DFT results

HSE06-D3(BJ)//r²SCAN+rVV10 predicts that the reaction SiH2Cl* + H* → SiH2* + HCl(g) (elimination from an adsorbed fragment; the group's Cl leaves with the other site's H) at two neighbouring atoms of a step's edge (Si-SiH2Cl and Si-H) on otherwise hydrogen-terminated Si(001) 2x1 surface with non-rebonded SB-type steps (4.73 nm² cell) (remark: not checked against measurements; the path's product lies well above the lowest) has an energy change of reaction, final state = separated products of 3.33 eV, a reaction energy ΔE before by-product desorption, products adsorbed of 2.87 eV and a desorption energy of the volatile product of 0.47 eV.

LAK ΔSCF on r²SCAN geometries predicts that the nearest metal to an H on metal at interstitial H (charge -1) in amorphous InGaZnO4 (cooled at 3 K/ps) (remark: not checked against measurements; a learned potential made the glass; most sites include a lasting rearrangement of the glass; most sites probably have a lower form) has a 1σ scatter in ΔEB(In 3d) over 7 sites where the atom is In of 0.32 eV and a 1σ scatter in ΔEB(Zn 2p) over 15 sites where the atom is Zn of 0.21 eV.